HSE06 on r2SCAN geometries run on amorphous In-Ga-O with In:Ga = 1:2, O atom (bonded to 1 In and 2 Ga; 3.06 Å from the defect) at interstitial H (charge -1; as a hydroxyl; nearest metals Ga at 2.3 Å, Ga at 2.5 Å, In at 2.7 Å, Ga at 2.9 Å and In at 3.1 Å) (remark: such values missed their lab check; a learned potential made the glass; metals trap two of the electrons, and in HSE06 such forms are almost never as stable as charge +1) finished: electric quadrupole coupling constant C_Q of the O-17 nucleus = 5.32 MHz